Computed values

DFT-r2SCAN run on PbTlI2Br in Pmmm, #47, at 1 GPa finished: longest distance from Br to its first shell of neighbours = 2.838 Å, change in volume = -5.118 %